DFT results

monoclinic Ti$_{2}$NbVO$_{8}$ [Cm, monoclinic]
functional: DFT (PBEsol)
largest on-site spin moment: 1.328 μ_B

hexagonal Ta$_{2}$Nb$_{2}$VMoN$_{6}$ [P$\bar{6}$, hexagonal], +3% uniaxial strain along [0001], other dimensions held
functional: DFT (PBEsol)
electronic density of states near the Fermi level (within about 0.4 eV): 0.368 states/eV per atom
energy difference ΔE with respect to the unstrained lattice: 17.52 meV per atom
uniaxial stress (tension positive): 16.99 GPa